DFT results

| Compound | Space group | Theory | Permittivity at 633 nm (ε1) | Permittivity at 633 nm (ε2) |
|---|---|---|---|---|
| Ga3 Ni4 Y2 | #64 | DFT-r2SCAN | -4.3 | 19 |